Computed values

Compound	Space group	System	Functional	Remark	Result
Cr7Ir	P4/mmm	on the lattice of Co7Ir	r2SCAN	doubtful: it relaxed to a cell whose proportions differ from the given one's by over 8%	calculated band gap 0.00 eV
MnCoGe	I4mm, tetragonal	-	PBEsol+DMFT	-	calculated band gap 0.00 eV
TaFeAs	P-62m	-	HSE06	doubtful: it relaxed to a cell whose proportions differ from the given one's by over 8%	mean density of states in a window of roughly ±0.2 eV centred on E_F 0.281 states/eV per atom; spin polarization near the Fermi level 11.28 %; isotropic shear modulus μ (Hill approximation) 53.46 GPa; VRH Young's modulus 143.9 GPa; C11 222.6 GPa; C12 131.2 GPa
Ni7Ge4	Imm2, orthorhombic	-	BEEF-vdW	-	mean density of states in a window of roughly ±0.4 eV centred on E_F 0.522 states/eV per atom